Within r²SCAN, a CrP2/β-Ga2O3(100) Schottky contact is found to have an interface energy of 1.75 J/m2.
Within r²SCAN, Zr on CdTe(110) is found to have an interface energy of -0.04 J/m2.
WIr3 on H-terminated diamond(001) was studied in r²SCAN, where its interface energy equals 3.39 J/m2.
a C49-TiSi2/Si(110) Schottky contact, with segregated As was studied in r²SCAN, where its interface energy equals 1.21 J/m2.
an Ir/AlN(10-10) Schottky contact was studied in r²SCAN, where its interface energy equals 3.23 J/m2.
a ScSi/AlGaSb2(110) Schottky contact was studied in r²SCAN, where its interface energy equals 0.66 J/m2.
Within r²SCAN, a VB/Cd2SeTe(001) Schottky contact is found to have an interface energy of 2.11 J/m2.
a NbCr2/Si(001) Schottky contact was studied in r²SCAN, where its interface energy equals 0.65 J/m2.